First-principles data

Si-N bond scission by aqueous HF in Si(NH2)2(OH)-NH2 (a model cluster for Si3N4), 3 additional explicit water molecules, 1 M etchant, associative pathway, not the lowest path found by LC-ωPBE-D3(BJ)/SMD//B3LYP-D4 (remark: this method missed its lab check; ωB97M-V's Si-N barriers are far below those from measured etch rates) → Gibbs energy barrier at 25 °C (largest rise from the reactants or any minimum reached first) 23.7 kJ/mol
the 180° domain wall on (21-30) in wurtzite ZnO, an IDB* with a kink every 2½ cells, whose step moves those kinks by r2SCAN+rVV10 (remark: not checked against measurements) → wall energy 208.9 mJ/m², barrier for the whole wall to move one step 88.7 mJ/m², field that removes the barrier for the whole wall to move at 0 K 16 MV/cm, change in polarization across the wall 170.3 μC/cm²